DFT results

the gas-phase reaction MgBr2 → MgBr + Br by a collision-limit estimate on PBE0-D3(BJ) (remark: not checked against measurements) → log10 of an upper bound on the high-pressure rate constant in s⁻¹ at 200 °C -26.2, log10 of an upper bound on the high-pressure rate constant in s⁻¹ at 300 °C -18.8, log10 of an upper bound on the high-pressure rate constant in s⁻¹ at 400 °C -13.5
the gas-phase reaction SiH3(NMe2) → SiH2(NMe2) + H by a collision-limit estimate on r2SCAN-D4//PBE0-D3(BJ) (remark: not checked against measurements) → log10 of an upper bound on the high-pressure rate constant in s⁻¹ at 200 °C -22.1, log10 of an upper bound on the high-pressure rate constant in s⁻¹ at 300 °C -15.3, log10 of an upper bound on the high-pressure rate constant in s⁻¹ at 400 °C -10.5
gas-phase reaction Os(CO)5 → Os(CO)4 + CO by a collision-limit estimate on ωB97M-V//PBE0-D3(BJ) (remark: not checked against measurements; may be wrong, to judge by measurements) → log10 of an upper bound on the high-pressure rate constant in s⁻¹ at 200 °C -1.6, log10 of an upper bound on the high-pressure rate constant in s⁻¹ at 300 °C 1.8, log10 of an upper bound on the high-pressure rate constant in s⁻¹ at 400 °C 4.2
gas-phase reaction CH3Cl → CH2Cl + H by a collision-limit estimate on ωB97M(2)//PBE0-D3(BJ) (remark: not checked against measurements) → log10 of an upper bound on the high-pressure rate constant in s⁻¹ at 200 °C -28.6, log10 of an upper bound on the high-pressure rate constant in s⁻¹ at 300 °C -20.6, log10 of an upper bound on the high-pressure rate constant in s⁻¹ at 400 °C -14.9
gas-phase reaction YCl2(OEt) → YCl2 + OEt by a collision-limit estimate on ωB97M(2)//PBE0-D3(BJ) (remark: not checked against measurements) → log10 of an upper bound on the high-pressure rate constant in s⁻¹ at 200 °C -35.0, log10 of an upper bound on the high-pressure rate constant in s⁻¹ at 300 °C -25.6, log10 of an upper bound on the high-pressure rate constant in s⁻¹ at 400 °C -18.9
gas-phase reaction La(mmp)3 → La(mmp)2 + mmp, mmp: 1-methoxy-2-methyl-2-propoxo by a collision-limit estimate on ωB97M-V//PBE0-D3(BJ) (remark: not checked against measurements; the functionals disagree widely) → log10 of an upper bound on the high-pressure rate constant in s⁻¹ at 200 °C -38.3, log10 of an upper bound on the high-pressure rate constant in s⁻¹ at 300 °C -27.9, log10 of an upper bound on the high-pressure rate constant in s⁻¹ at 400 °C -20.7
gas-phase reaction ZnF(OH) → ZnF + OH by a collision-limit estimate on PBE0-D3(BJ) (remark: not checked against measurements) → log10 of an upper bound on the high-pressure rate constant in s⁻¹ at 200 °C -25.5, log10 of an upper bound on the high-pressure rate constant in s⁻¹ at 300 °C -18.1, log10 of an upper bound on the high-pressure rate constant in s⁻¹ at 400 °C -12.8
gas-phase reaction PbEt3 → PbEt2 + Et by a collision-limit estimate on r2SCAN-D4//PBE0-D3(BJ) (remark: not checked against measurements) → log10 of an upper bound on the high-pressure rate constant in s⁻¹ at 200 °C 9.9, log10 of an upper bound on the high-pressure rate constant in s⁻¹ at 300 °C 11.6, log10 of an upper bound on the high-pressure rate constant in s⁻¹ at 400 °C 12.7